Computed values

Formula	Functional	Remark	Eth (thermochemical, 0 K) [eV]
gas-phase ion-pair dissociation e⁻ + AsO2F → AsOF⁺ + O⁻ + e⁻	PBE0-D3(BJ)//ωB97X-D3(BJ)	not checked against measurements	12.42
GeH2(NH2)⁺ + NH2 + 2e⁻ channel in electron ionization of gas-phase GeH2(NH2)2	r²SCAN-D4//ωB97X-D3(BJ)	not checked against measurements	10.29
gas-phase dissociative ionization e⁻ + PH2(OMe) → PH(OMe)⁺ + H + 2 e⁻	B2GP-PLYP-D3(BJ)//ωB97X-D3(BJ)	not checked against measurements	11.03
gas-phase dissociative ionization e⁻ + BMeF → BF + CH3⁺ + 2 e⁻	CCSD(T)//ωB97X-D3(BJ)	not checked against measurements	11.79
loss of H⁻ from IrH2F on gas-phase electron attachment to leave neutral IrHF	PBE0-D3(BJ)//ωB97X-D3(BJ)	not checked against measurements; a ground state's spin is unsure	2.50
gas-phase dissociative ionization e⁻ + ZrCp(NMe2) → Zr(NMe2) + Cp⁺ + 2 e⁻	r²SCAN-D4//ωB97X-D3(BJ)	not checked against measurements; a ground state's spin is unsure	12.68
gas-phase dissociative ionization e⁻ + CoEt(CO)3 → CoEt(CO)2⁺ + CO + 2 e⁻	PBE0-D3(BJ)//ωB97X-D3(BJ)	not checked against measurements; the double hybrid and the other functionals disagree	7.94
dissociative attachment of a free electron to SiH(NSi2H6) (gas phase, products Si(NSi2H6)⁻ and H)	r²SCAN-D4//ωB97X-D3(BJ)	not checked against measurements	1.97
loss of F⁻ from MoF2 on gas-phase electron attachment to leave neutral MoF	CCSD(T)//ωB97X-D3(BJ)	not checked against measurements	1.91
gas-phase dissociative ionization e⁻ + WO2(NEtMe)2 → WO(NEtMe)2 + O⁺ + 2 e⁻	ωB97M-V//ωB97X-D3(BJ)	not checked against measurements	20.82
gas-phase dissociative electron attachment e⁻ + GaCl3(NHMe2) → GaCl2(NHMe2)⁻ + Cl	PBE0-D3(BJ)//ωB97X-D3(BJ)	not checked against measurements	2.27
gas-phase dissociative ionization e⁻ + GaH(OMe)2 → Ga(OMe)2⁺ + H + 2 e⁻	ωB97M-V//ωB97X-D3(BJ)	not checked against measurements	10.79
dissociative attachment of a free electron to RuCl2(CO)3 (gas phase, products RuCl(CO)3⁻ and Cl)	ωB97M-V//ωB97X-D3(BJ)	not checked against measurements	0.33
gas-phase ion-pair dissociation e⁻ + NH2Cl → NHCl⁺ + H⁻ + e⁻	ωB97M-V//ωB97X-D3(BJ)	not checked against measurements; a ground state's spin is unsure	13.56
gas-phase dissociative ionization e⁻ + ScCp3 → ScCp2 + Cp⁺ + 2 e⁻	ωB97M-V//ωB97X-D3(BJ)	not checked against measurements	11.31
dissociative attachment of a free electron to MnBr(CO)2 (gas phase, products Mn(CO)2⁻ and Br)	B2GP-PLYP-D3(BJ)//ωB97X-D3(BJ)	not checked against measurements; spin-contaminated; a ground state's spin is unsure	3.06
the gas-phase dissociative ionization e⁻ + ScHEt2 → ScHEt⁺ + C2H5 + 2 e⁻	r²SCAN-D4//ωB97X-D3(BJ)	not checked against measurements	8.53
the gas-phase dissociative ionization e⁻ + ReO3(OMe) → ReO2(OMe)⁺ + O + 2 e⁻	ωB97M-V//ωB97X-D3(BJ)	not checked against measurements	14.78
gas-phase ion-pair dissociation e⁻ + HfCl3(NH2) → HfCl2(NH2)⁺ + Cl⁻ + e⁻	r²SCAN-D4//ωB97X-D3(BJ)	not checked against measurements	8.81
the gas-phase dissociative electron attachment e⁻ + GeCl3(OiPr) → GeCl3 + OiPr⁻	r²SCAN-D4//ωB97X-D3(BJ)	not checked against measurements	1.78
gas-phase ion-pair formation e⁻ + GaMe2(OSiMe3) → GaMe2⁺ + OSiMe3⁻ + e⁻	ωB97M-V//ωB97X-D3(BJ)	not checked against measurements	7.82
gas-phase dissociative ionization e⁻ + Ti(NEtMe)2 → Ti(NEtMe) + NEtMe⁺ (rearranged) + 2 e⁻	B2GP-PLYP-D3(BJ)//ωB97X-D3(BJ)	not checked against measurements; a ground state's spin is unsure	8.82
dissociative (e,2e) ionization of gas-phase NbF5(PH3) to PH3⁺ and neutral NbF5	B2GP-PLYP-D3(BJ)//ωB97X-D3(BJ)	not checked against measurements	10.26
the gas-phase dissociative ionization e⁻ + PtO(OH)2 → Pt(OH)2⁺ + O + 2 e⁻	r²SCAN-D4//ωB97X-D3(BJ)	not checked against measurements; a ground state's spin is unsure	12.90